First-principles data

Task: estimate the HSE06 result for HfZrTiSiO8 in I-4 (remark: doubtful: it includes the strain energy of another functional's geometry).
Answer: mixing energy relative to HfZrTi2O8 and HfZrSi2O8 in the I-4 structure -4.322 meV per atom